Simulation summary

We ran harmonic transition-state theory on RPBE//rev-vdW-DF2 on RuF5* dissociation to RuF4* + F* on Al/Ru(0001) with 13.8 Al atoms/nm² (1.02 nm² cell) (remark: may be too fast, as any rise to the separated fragments isn't counted; further bonds break past the saddle) and found that its log10 of the reaction probability per collision from the gas (300 °C) is 0.0.
We ran harmonic transition-state theory on r²SCAN+rVV10//rev-vdW-DF2 on RhH(CO)4(ads) → Rh(CO)4(ads) + H(ads) on Rh(111) at a NH precoverage of 6.0 nm⁻² (1.01 nm² cell) (remark: the same calculation in rev-vdW-DF2 missed its lab check on clean surfaces' barriers; the layer rearranges into a higher form than its reference, and a lower one may exist; the slab's lower magnetic state isn't used; may be too fast, as any rise to the separated fragments isn't counted) and found that its log10 of the reaction probability per collision from the gas (300 °C, if the layer doesn't block it) is 0.0.
When H abstraction from N2H4* forming NH2NH* and H* on Ir(111) functionalized with 3.1 acac per nm² (1.61 nm² cell, acac: acetylacetonate) is calculated with harmonic transition-state theory on r²SCAN+rVV10//rev-vdW-DF2 (remark: the same calculation in rev-vdW-DF2 missed its lab check on clean surfaces' barriers; the layer has a lower arrangement that the search missed; the barrier may be too high, as the path starts above the reactants' lowest state; the search may have missed a lower arrangement of the layer; any barrier to entering the layer is left out), the log10 of the reaction probability per collision from the gas (300 °C, if the layer doesn't block it) is 0.0.